[optB88-vdW] infinite-layer SrCuO2 [P4/mmm], Ca substituting for Sr, 1 in 8: electronic DOS in a window of about ±0.4 eV centered on the Fermi energy = 0.202 states/eV per atom
[r²SCAN] cubic Ti2NbSn [Fm-3m], In_{Sn} center, on 1 of 8 sublattice sites: electronic DOS in a window of about ±0.4 eV centered on the Fermi energy = 0.749 states/eV per atom
[LAK] tetragonal MgLa2Si2 [P4/mbm], V_{Mg}⁰ center, 30-atom supercell: electronic DOS in a window of about ±0.4 eV centered on the Fermi energy = 0.405 states/eV per atom
[MS-B86bl] LaAuZnAs2 [P3m1]: electronic DOS in a window of about ±0.4 eV centered on the Fermi energy = 0.108 states/eV per atom
[WC] rock-salt ScS [Fm-3m]: electronic DOS in a window of about ±0.4 eV centered on the Fermi energy = 0.541 states/eV per atom
[PBEsol] Sr2Pt3AuAs4 [P-4m2]: electronic DOS in a window of about ±0.4 eV centered on the Fermi energy = 0.375 states/eV per atom
[HSE06] tetragonal YNiAl5 [P4/mmm], Hf_{Y} center, on 1 of 4 sublattice sites: electronic DOS in a window of about ±0.4 eV centered on the Fermi energy = 0.256 states/eV per atom
[HSE06] Ba2GaAl4Si3 [P-4m2], neutral Ga-on-Si antisite (4-fold site), 40-atom cell (remark: doubtful): electronic DOS in a window of about ±0.4 eV centered on the Fermi energy = 0.262 states/eV per atom
[LDA] cubic Y2FeGa6 [Fm-3m]: electronic DOS in a window of about ±0.4 eV centered on the Fermi energy = 0.482 states/eV per atom, spin polarization ratio near the Fermi energy = -34.46 %, maximum local spin moment = 1.209 μ_B, E_MCA (positive: easy axis, negative: easy plane) = 0.000 meV/atom, uniaxial magnetocrystalline anisotropy constant Ku (positive for easy axis) = 0.000 MJ/m³, orbital magnetic moment μL of the most magnetic species = 0.088 μ_B
[r²SCAN] monoclinic HfTiMoSi6 [P2], Hf_{Mo}⁰ center, 36-atom supercell: electronic DOS in a window of about ±0.4 eV centered on the Fermi energy = 0.271 states/eV per atom
[OFR2] YbRu2Ge2 [I4/mmm]: electronic DOS in a window of about ±0.4 eV centered on the Fermi energy = 0.507 states/eV per atom
[BEEF-vdW] monoclinic PtTa2S6 [C2/m]: electronic DOS in a window of about ±0.4 eV centered on the Fermi energy = 0.119 states/eV per atom
[HSE06] hexagonal NbWIr6 [P-6m2], H_{i}⁰ center, 24-atom supercell: electronic DOS in a window of about ±0.4 eV centered on the Fermi energy = 0.364 states/eV per atom
[optB88-vdW] orthorhombic Zr3AlN [Cmcm], Ti_{Zr} center (14-fold site), on 1 of 18 sublattice sites: electronic DOS in a window of about ±0.4 eV centered on the Fermi energy = 0.650 states/eV per atom
[HSE06] tetragonal Sr2Zn7In [P-4m2], V_{Zn}⁰ center (site 1 of 5), 30-atom supercell: electronic DOS in a window of about ±0.4 eV centered on the Fermi energy = 0.412 states/eV per atom
[r2SCAN+SOC] MoSi2-type Au2Al: electronic DOS in a window of about ±0.4 eV centered on the Fermi energy = 0.233 states/eV per atom